Simulation summary

Calculations on the reaction Hf(NMe2)4 → Hf(NMe2)3* + NMe2* (Hf(NMe2)4 = tetrakis(dimethylamido)hafnium) on bare Ru(0001) slab (surface cell area 1.01 nm², p = 10 Pa) with transition-state theory on rev-vdW-DF2//r2SCAN+rVV10 (remark: this method missed its lab check on sticking probabilities; crowded by its periodic images; with estimated vibrations) yield a common logarithm of the forward reaction rate coefficient (per second, from the adsorbed state) at 250 °C of 7.1.